First-principles data

## LiCuSe [P6<sub>3</sub>/mmc]
r²SCAN results
m<sub>e</sub>*: 0.12 m0

## HgGa<sub>2</sub>Te<sub>2</sub>Se<sub>2</sub> [P1]
HSE results
computed direct band gap: 1.539 eV
harmonic average of the effective mass of holes over crystal directions: 0.280 m0